formula  space group  method  electric field gradient Vzz at Cs [×10²¹ V/m²]  asymmetry parameter η of the Cs EFG tensor  unsigned quadrupole coupling constant (QCC) of Cs [MHz]  highest ν_NQR(Cs) [MHz]  electric field gradient Vzz at U [×10²¹ V/m²]  asymmetry parameter η of the U EFG tensor
UCs2O2Br4  P21/c  r2SCAN+rVV10  1.58  0.74  0.131  0.027  65.6  0.03